Simulation summary

r2SCAN predicts that Fe0.72B0.2Ta0.08 glass (remark: a learned potential made the glass; the density missed its lab check) has a mean coordination by solid-angle shells of 12.210 and a mean bond length by solid-angle shells of 2.504 Å.

r2SCAN+rVV10 with HSE06 band edges gives Bi2Te3 on MoSi2N4 a band offset CBM(Bi2Te3) − CBM(MoSi2N4) of -1.512 eV.

r2SCAN + spin-orbit coupling predicts that AuNi6Zn2 in C2/m has an anisotropy constant K of 0.57 MJ/m³, a MAE of 0.094 meV per magnetic atom, a μ₀H_a of 4.9 T, a κ (magnetic hardness) of 2.91 and a theoretical (BH)_max of 17 kJ/m³.

r2SCAN+rVV10 shifted to the HSE06 gap predicts that Cl4NpRb in C2/c has a n(589 nm) of 1.37.

r2SCAN predicts that CNSc4 in C2/m has a plasma frequency of 2.92 eV, an rms band velocity at the Fermi level of 3.38 ×10⁵ m/s, a λ × ρ0 of 19.6 ×10⁻¹⁶ Ω m², a minimum plasma frequency of 1.39 eV, a largest principal plasma frequency of 3.44 eV and a resistivity scaling figure of merit ρλ for the best axis of 14.1 ×10⁻¹⁶ Ω m².

r2SCAN+rVV10 with HSE06 band edges predicts that a Gd_Cd center in CdSe4Zn3 in Amm2 (at the allowed chemical potentials that minimize its formation energy) has a formation energy with the Fermi level at midgap of 1.19 eV.

r2SCAN + spin-orbit coupling gives YFeGe3 in I4mm a μ_orb of Y (spins ∥ c) of -0.003 μB, a μ_orb of Fe (spins ∥ c) of 0.015 μB, an orbital moment μL of Y for spins parallel to the a axis of -0.007 μB and an orbital moment μL of Fe for spins parallel to the a axis of 0.043 μB.

r2SCAN with HSE06 band edges gives interstitial Se in Zn3Se2S in Cc a free-to-bound emission linewidth at room temperature (electron capture in charge state +1) of 0.30 eV.